Simulation summary

## alpha-ZrSi (Pnma), (010) surface, 7.5 Å film
PW91 results
remark: doubtful: it includes the strain energy of another functional's geometry
specific surface energy: 1.8 J/m²

## Mg₄SSeTe₂ (#6), phosphorus incorporated on the selenium sublattice, 1 in 4
DFT (PBE) results
substitution energy: 2.6 eV

## CdHgTe2 (P3m1), (11-20) surface, 6.9 Å film
DFT (PBEsol) results
VBM depth below vacuum: 5.3 eV

## MoSeTe (#164), ultrathin sheet, 2 layers
DFT (r2SCAN) results
EA: 4.4 eV

## Mg₃S₂Se (#156), tellurium incorporated on the sulfur sublattice (site 2 of 2), 1 in 8
DFT (LDA) results
substitution energy: 1.6 eV

## SiGeC2 (P-4m2)
hybrid DFT (HSE06) results
calculated max. energy gap near E_F: 2.288 eV
calculated E_LUMO − E_HOMO: 2.288 eV

## PtS2, neutral S-on-Pt antisite in a sheet, under +2% of biaxial strain in its plane, 36-atom cell
hybrid DFT (HSE06) results
calculated max. energy gap near E_F: 1.520 eV
calculated E_LUMO − E_HOMO: 1.520 eV

## GaAl₃In₄Sb₈ (#119)
PET-MAD-S 1.6+D3(BJ) (machine-learned potential) results
isotropic aggregate V_P: 3.862 km s⁻¹
polycrystalline shear wave velocity: 2.091 km s⁻¹
θ_D from elastic constants: 219.8 K

## GaInS₂, ultrathin sheet
hybrid DFT (HSE06) results
remark: doubtful: it includes the strain energy of another functional's geometry
enthalpy of mixing from the two-dimensional end members GaS and InS of the same structure type: 14.40 meV/atom

## ZrHfSi₂O₈ (#119)
PBE0 results
calculated max. energy gap near E_F: 7.212 eV
calculated E_LUMO − E_HOMO: 7.212 eV

## AlTi₂C MAX phase(10-10) slab, 10.6 Å film
PET-MAD-S 1.6 (machine-learned potential) results
specific surface energy: 2.8 J/m²

## tin monoxide (SnO), fluorine incorporated on the oxygen sublattice in a sheet, 12.5% F
DFT (PBE) results
mean density of states in a window of roughly ±0.4 eV centred on E_F: 0.262 states/eV per atom

## GeCr₂SiTe₆ (#146)
PBE+D3(BJ) results
volume per atom: 26 Å³ per atom

## Fe₂MoHfSb₂ (#160)
DFT (PBEsol) results
lattice parameter a: 4.187 Å
unit-cell edge length c: 20.34 Å

## tellurium (Te), slab cut parallel to the (0001) plane, about 14 Å thick
DFT (PBE) results
remark: doubtful
nearest-neighbor distance averaged over all atoms: 2.848 Å
thickness t measured between outermost atomic centres: 11.02 Å

## spinel cadmium indate, neutral oxygen vacancy defect, 28-atom cell, from the pure elements
PBE+D3(BJ) results
E_f: 3.6 eV